Calculated properties

formula	symmetry	functional	result
Eu2BeSiF2	R3m	r2SCAN	decomposition energy (negative if stable) 72 meV atom⁻¹; total density of states (TDOS) at E_F 0.34 per eV per atom
LaSnI	R-3m, No. 166	r²SCAN+rVV10	decomposition energy (negative if stable) 142 meV atom⁻¹; total density of states (TDOS) at E_F 0.36 per eV per atom
KAgCa2Cl6	Cmcm, No. 63	r²SCAN+rVV10	decomposition energy (negative if stable) 32 meV atom⁻¹
Ca2BeH6	Fm-3m, No. 225	r2SCAN	decomposition energy (negative if stable) 53 meV atom⁻¹